- CoCu<sub>11</sub> (C2/m, No. 12), (010) in-plane biaxial strain of +4.5%: r2SCAN net spin moment 0.16 Bohr magnetons per atom
- CdLi<sub>9</sub>Mg<sub>2</sub>O<sub>3</sub> (P-3m1, No. 164): PBEsol calculated energy band gap 0.00 eV
- CsNaS<sub>2</sub>Zn (C2/c, No. 15), ε_[100] = +3%, uniaxial: MACE-MPA-0+D3(BJ) (machine-learned potential) total energy per atom referenced to zero strain 1.249 meV atom⁻¹, σ (uniaxial, tension positive) 0.528 GPa
- TiCo2As2 (P-3m1): mBEEF DOS near E<sub>F</sub> (about ±0.2 eV) 0.685 states/eV per atom